PET-OMAD-S (machine-learned potential) gives As2B5N2P in R3m, #160 an arithmetic mean of the Voigt and Reuss shear moduli of 86.94 GPa, an isotropic Young's modulus in the Voigt–Reuss–Hill (VRH) scheme of 225.3 GPa, a C11 of 264.5 GPa, a C12 of 177.6 GPa, a C13 of 71.14 GPa and a C33 of 496.9 GPa.
SevenNet-l3i5+D3(BJ) (machine-learned potential) predicts that LiSb3O4Br2 in Amm2 has an arithmetic mean of the Voigt and Reuss shear moduli of 25.81 GPa, an isotropic Young's modulus in the Voigt–Reuss–Hill (VRH) scheme of 66.89 GPa, a Poisson's ratio ν_H in the Hill approximation of 0.296, a longitudinal acoustic velocity (polycrystalline average) of 3.927 km s⁻¹, a transverse acoustic velocity v_T in polycrystalline form of 2.115 km s⁻¹ and a Debye temperature from elastic wave velocities of 272.6 K.
DFT-PBEsol gives GaAlB2Sb4 in Pmm2 an arithmetic mean of the Voigt and Reuss shear moduli of 43.08 GPa, an isotropic Young's modulus in the Voigt–Reuss–Hill (VRH) scheme of 107.6 GPa, a max. Γ phonon freq. (computed cell) of 517.9 cm^-1, a ΔE_mix vs. Pmm2 GaAl3Sb4 and Pmm2 GaB3Sb4 of 102.3 meV/atom, a Poisson's ratio ν_H in the Hill approximation of 0.249 and an empirically estimated Vickers hardness of 6.505 GPa.
SevenNet-0 (machine-learned potential) predicts that BaCaOTe in P63mc, #186 has an arithmetic mean of the Voigt and Reuss shear moduli of 12.79 GPa, an isotropic Young's modulus in the Voigt–Reuss–Hill (VRH) scheme of 34.54 GPa, a C11 of 50.63 GPa, a C12 of 32.68 GPa, a C13 of 29.65 GPa and a C33 of 62.02 GPa.
DFT-PBEsol gives Sc3Al2N5 (scandium aluminum nitride) in Immm, #71 an arithmetic mean of the Voigt and Reuss shear moduli of 162.0 GPa, an isotropic Young's modulus in the Voigt–Reuss–Hill (VRH) scheme of 392.5 GPa, a Poisson's ratio ν_H in the Hill approximation of 0.212, a longitudinal acoustic velocity (polycrystalline average) of 10.18 km s⁻¹ and a transverse acoustic velocity v_T in polycrystalline form of 6.159 km s⁻¹.
Stillinger-Weber (force field) predicts that Cd3SSeTe in C2221, #20 has an arithmetic mean of the Voigt and Reuss shear moduli of 27.77 GPa, an isotropic Young's modulus in the Voigt–Reuss–Hill (VRH) scheme of 70.37 GPa, a max. Γ phonon freq. (computed cell) of 350.3 cm^-1, a ΔE_mix vs. I-4m2 Cd3Se2Te and I-4m2 Cd3S2Te of 1.054 meV/atom, a Poisson's ratio ν_H in the Hill approximation of 0.267 and a longitudinal acoustic velocity (polycrystalline average) of 3.962 km s⁻¹.
PET-MAD-S 1.6 (machine-learned potential) gives As2Ga5P3 in R3m, #160 an arithmetic mean of the Voigt and Reuss shear moduli of 45.44 GPa, an isotropic Young's modulus in the Voigt–Reuss–Hill (VRH) scheme of 112.5 GPa, a C11 of 140.4 GPa, a C12 of 41.34 GPa, a C13 of 32.37 GPa and a C33 of 150.6 GPa.
SevenNet-l3i5 (machine-learned potential) gives Ti2RuNiAl2 in P-6m2 an arithmetic mean of the Voigt and Reuss shear moduli of 17.38 GPa, an isotropic Young's modulus in the Voigt–Reuss–Hill (VRH) scheme of 50.32 GPa, a C11 of 203.0 GPa, a C12 of 192.7 GPa, a C13 of 102.2 GPa and a C33 of 242.0 GPa.
DFT (LDA) predicts that As4SiSnZn2 in I-42m, #121 has an arithmetic mean of the Voigt and Reuss shear moduli of 39.81 GPa, an isotropic Young's modulus in the Voigt–Reuss–Hill (VRH) scheme of 100.9 GPa, a C11 of 108.1 GPa, a C12 of 53.29 GPa, a C13 of 54.19 GPa and a C33 of 109.8 GPa.
PET-OMAD-S (machine-learned potential) predicts that Cd3MgS2Se2 in R-3m, #166 has an arithmetic mean of the Voigt and Reuss shear moduli of 35.04 GPa, an isotropic Young's modulus in the Voigt–Reuss–Hill (VRH) scheme of 90.58 GPa, a C11 of 116.7 GPa, a C12 of 48.17 GPa, a C13 of 52.27 GPa and a C33 of 116.9 GPa.
PET-OMat-S (machine-learned potential) predicts that NbIrTiAl in F-43m (remark: not the ground state) has an arithmetic mean of the Voigt and Reuss shear moduli of 62.19 GPa, an isotropic Young's modulus in the Voigt–Reuss–Hill (VRH) scheme of 166.9 GPa, a C11 of 238.7 GPa, a C12 of 145.4 GPa, a C44 of 75.44 GPa and a Poisson's ratio ν_H in the Hill approximation of 0.342.
MACE-MPA-0 (machine-learned potential) gives V3C2 in R-3c an arithmetic mean of the Voigt and Reuss shear moduli of 117.3 GPa, an isotropic Young's modulus in the Voigt–Reuss–Hill (VRH) scheme of 311.3 GPa, a C11 of 460.1 GPa, a C12 of 222.2 GPa, a C13 of 235.8 GPa and a C33 of 399.6 GPa.
PET-OMat-S (machine-learned potential) gives GeLaRu2Si in I4mm, #107 an arithmetic mean of the Voigt and Reuss shear moduli of 67.33 GPa, an isotropic Young's modulus in the Voigt–Reuss–Hill (VRH) scheme of 170.2 GPa, a C11 of 229.1 GPa, a C12 of 102.0 GPa, a C13 of 72.69 GPa and a C33 of 156.3 GPa.
MACE-MPA-0 (machine-learned potential) predicts that Al3CoGeSc3Si in P-6, #174 has an arithmetic mean of the Voigt and Reuss shear moduli of 70.79 GPa, an isotropic Young's modulus in the Voigt–Reuss–Hill (VRH) scheme of 174.8 GPa, a max. Γ phonon freq. (computed cell) of 336.3 cm^-1, a ΔE_mix vs. P-62m Sc3CoAl3Ge2 and P-62m Sc3CoAl3Si2 of 1.323 meV/atom, a Poisson's ratio ν_H in the Hill approximation of 0.235 and a longitudinal acoustic velocity (polycrystalline average) of 6.997 km s⁻¹.
GFN1-xTB (tight binding) gives AlAs2Ga5P4 in P3m1, #156 an arithmetic mean of the Voigt and Reuss shear moduli of 29.92 GPa, an isotropic Young's modulus in the Voigt–Reuss–Hill (VRH) scheme of 76.50 GPa, a C11 of 88.88 GPa, a C12 of 34.10 GPa, a C13 of 34.81 GPa and a C33 of 144.8 GPa.
DFT-PBEsol predicts that wolframite-type GaTaO4 in P2/c has an arithmetic mean of the Voigt and Reuss shear moduli of 89.14 GPa, an isotropic Young's modulus in the Voigt–Reuss–Hill (VRH) scheme of 234.6 GPa, a Poisson's ratio ν_H in the Hill approximation of 0.316, a longitudinal acoustic velocity (polycrystalline average) of 6.350 km s⁻¹ and a transverse acoustic velocity v_T in polycrystalline form of 3.295 km s⁻¹.